| Compound | Space group | Case | Method | Remark | Result |
|---|---|---|---|---|---|
| amorphous InGaZnO4 quenched at 270 K/ps | - | O atom (bonded to 3 In and 1 Ga; 2.62 Å from the defect) at an O vacancy holding one H (charge +1; as H on metal; the missing O was bonded to 2 In and 2 Zn; nearest metals In at 1.9 Å, In at 2.4 Å, Zn at 2.8 Å, Zn at 2.8 Å and Zn at 3.0 Å) | r2SCAN | such values missed their lab check; a learned potential made the glass; the sign means little, as η is near 1 | ¹⁷O C_Q -2.53 MHz; ηQ 0.90 |
| aqueous-phase Si–C scission by HF2⁻ in the Si(CH2SiH3)F2-CH2SiH3 cluster model of SiC or SiCO | - | associative pathway, 3 additional explicit waters, etchant concentration 1 mol/L | r2SCAN-D4/SMD//B3LYP-D4 | this method missed its lab check | G_rel of the reactant complex (RC) at 25 °C, with the infinitely separated reactants set to zero 27.7 kJ mol⁻¹; ΔG of TS1 for Si-F bond formation at 25 °C with respect to the separate reactants 41.0 kJ mol⁻¹; Gibbs free energy of the intermediate (adduct) relative to the separated reactants at 25 °C 24.7 kJ mol⁻¹; G(TS2) − ΣG(isolated reactants) for Si–C bond breaking with H transfer at 25 °C 126.2 kJ mol⁻¹; Gibbs free energy of the product complex relative to the separated reactants at 25 °C -90.9 kJ mol⁻¹ |
| clean (0001)-oriented α-Al2O3 surface | - | C atom (in C2H6N; bonded to 3 H and N; one of 2 alike) of the adsorbed product of the step SiMe3(NMe2) → SiMe3* + NMe2*, adsorbate coverage of 0.73 per nm² | HSE06 ΔSCF on r2SCAN+rVV10 geometries | its lab check passed, but had no case like this; the product may have lower forms | C 1s XPS binding energy referred to the vacuum level of the surface before adsorption and calibrated to a single measured peak 289.28 eV |
| non-crystalline silicon oxycarbide containing 9 atom % C but no H (simulation cell Si42C10O64) | - | reaction Si-C + H2O → Si-OH + H-C of one molecule with one Si-C bond, at one 1.98 Å bond picked for a low product, with the attacked Si bonded to 3 O and 1 C, and the leaving C to 4 Si at angles of 108°, 108° and 120° to the bond | r2SCAN+rVV10 | the glass is a bond-switching model | reaction-energy zero-point correction ΔZPE (free gas and pristine glass as reference) 0.14 eV |
| rhombohedral lanthanum aluminum oxide | R-3c, no. 167 | F incorporated on the O sublattice, ground-state structure at each charge state q | HSE06 | rough, as the host's stress is far from linear; not checked against measurements | ΔV_rel (q = +1, EF = EV) 1.1 Å³; Ω_rel for q = +1 with EF at the conduction-band minimum -0.4 Å³; strain derivative of the defect formation energy, dE_f/dε, for biaxial tension in the (001) plane, q = +1, EF at the VBM -20 meV/%; minimum ∂E_form/∂ε over orientations, uniaxial tension along [100] with lateral relaxation, charge state +1, Fermi level at Ev -11 meV/%; formation energy change per unit tensile strain under [100] uniaxial stress, highest value over orientations, q = +1, EF at the valence band maximum -1 meV/% |
| otherwise clean Si(001)-2×1 | - | reaction CH3* + H* → CH4(g) (recombinative desorption) at neighbouring atoms of two dimers in one row (Ge-CH3 and Ge-H), 2.36 nm² cell | transition-state theory on HSE06-D3(BJ)//r2SCAN+rVV10 | r2SCAN+rVV10 missed its lab check on barriers; the reference surface relaxed to a lower form | base-10 logarithm of the barrier-crossing rate constant in s⁻¹ at 400 °C -4.4; base-10 logarithm of the barrier-crossing rate constant in s⁻¹ at 600 °C -0.4; base-10 logarithm of the barrier-crossing rate constant in s⁻¹ at 800 °C 2.1; base-10 logarithm of the barrier-crossing rate constant in s⁻¹ at 1000 °C 3.9 |
| YSi | Cmcm | stoichiometric crystal | RPBE + transition-state theory with r2SCAN vibrations | the same calculation in r2SCAN missed its lab check on diffusion in compounds; a lower path may exist | local Arrhenius slope −kB ∂ln D/∂(1/T) at 300 °C for net-transport, non-tracer D of Y along c 3.96 eV; base-10 logarithm of the net-transport diffusion coefficient of yttrium along [001], as distinct from its tracer value, in cm²/s at 100 °C -54.0; base-10 logarithm of the net-transport diffusion coefficient of yttrium along [001], as distinct from its tracer value, in cm²/s at 300 °C -35.4; base-10 logarithm of the net-transport diffusion coefficient of yttrium along [001], as distinct from its tracer value, in cm²/s at 400 °C -30.2 |
| cubic gallium(III) arsenide | - | F incorporated on the As sublattice, neutral, off-site F, vacancy–interstitial-like, defect concentration 1×10²⁰ cm⁻³, 300 K, RTA | PBEsol (partly with r2SCAN force constants) + T-matrix and Boltzmann transport | the same calculation in r2SCAN missed its lab check | ν at 50% cumulative κL 1.1 THz; Λph at 50% cumulative κph 270 nm |
| Ni on a Si site at the Σ5 (210)[001] symmetric tilt grain boundary of CaF2-type NiSi2 | - | one antisite atom per 1.30 nm² | PBEsol | not checked against measurements | min E_seg vs. substitutional solute in bulk NiSi2 (E_seg < 0: segregation favored) -0.25 eV |
| polar orthorhombic (Pca21) Hf0.5Zr0.5O2 with Lu on 6.25% of the cation sites and compensating vacancies on 1.56% of the O sites | - | stress-free, one quasi-random Hf15Zr15Lu2O63 cell, single domain, axis 1 the long one and 3 along the polarization as counted from fluorite | PBEsol | not checked against measurements | elastic constant C44 81 GPa; elastic constant C55 79 GPa; elastic constant C66 114 GPa |
| CH adlayer on the Si-terminated WSi2(112) surface (tetragonal phase) | - | supercell area of 1.24 nm² | RPBE//rev-vdW-DF2 | not checked against measurements; the surface itself rearranges | average formation energy per adsorbate with respect to CH4 and H2 gases, 4.8 adsorbates/nm² 1.34 eV; average formation energy per adsorbate with respect to CH4 and H2 gases, 6.4 adsorbates/nm² 1.43 eV; average formation energy per adsorbate with respect to CH4 and H2 gases, 8.0 adsorbates/nm² 1.52 eV; average formation energy per adsorbate with respect to CH4 and H2 gases, 8.8 adsorbates/nm² 1.56 eV; average formation energy per adsorbate with respect to CH4 and H2 gases, 11.3 adsorbates/nm² 1.96 eV |
| dissociation of adsorbed NO into adsorbed N and O on Mo(110) | - | - | RPBE//rev-vdW-DF2 | no saddle was found on the path | ΔE_max of the proposed path vs. adsorbed reactant 0.00 eV |
| LaCu2 | P6/mmm | r2SCAN structure | r2SCAN + SOC + Boltzmann transport with a constant mean free path | not checked against measurements | three-axis average of the transverse orbital MR at a field-mean free path product of 100 T nm 0.88 %; three-axis average of the transverse orbital MR at a field-mean free path product of 1000 T nm 33 %; orbital LMR at B × MFP = 100 T nm (mean of three axes) 0.38 %; orbital LMR at B × MFP = 1000 T nm (mean of three axes) 10 % |
| perovskite SrHfO3 with 1 Nb for Hf and 1 N for O in 8 formula units | - | lowest arrangement found, stress-free, space group P1, pseudocubic axes a ≤ b ≤ c, single domain at 0 K and fixed strain | r2SCAN+rVV10 with PBEsol's Born charges and ε∞ | not checked against measurements; the cell is polar, so this may be a frozen ferroelectric's response | dielectric constant along a between fields of ±1 MV/cm 32.1; induced dipole moment per unit volume along a at 1 MV/cm 2.75 μC cm⁻²; energy storage density at 1 MV/cm along the a axis 1.37 J/cm³ |
| Si-H bond breaking by aqueous HF2⁻ etchant on silicon (SiH(SiH3)2-H cluster model) | - | no further explicit waters, etchant at 1 mol/L, associative path | LC-ωPBE-D3(BJ)/SMD//B3LYP-D4 | this method missed its lab check; the change with temperature is unreliable; with so few waters the separated reactants lie too high, so the etchant seems too reactive | log10 of the pseudo-first-order Eyring rate constant per bond in s⁻¹ at 80 °C and 1 mol/L etchant -1.5 |
| amorphous SiO2 with 4.1 OH per nm² | - | reaction O-H* + ZrCp(NMe2)3 → O-Zr(NMe2)3* + CpH (ZrCp(NMe2)3 = (cyclopentadienyl)tris(dimethylamido)zirconium), 1.45 nm² cell, gas at 10 Pa | transition-state theory on optB88-vdW//r2SCAN+rVV10 | r2SCAN+rVV10 missed its lab check on sticking probabilities; a lower path may exist; includes a surface proton's move; one patch of a glass that a learned potential made; the saddle may be that of another motion; the slab has a lower form; with estimated vibrations | log10 of net reaction events per site per second at 150 °C, disregarding competing reactions -5.2; log10 of net reaction events per site per second at 250 °C, disregarding competing reactions -5.4; log10 of net reaction events per site per second at 350 °C, disregarding competing reactions -5.6; log10 of net reaction events per site per second at 450 °C, disregarding competing reactions -5.8 |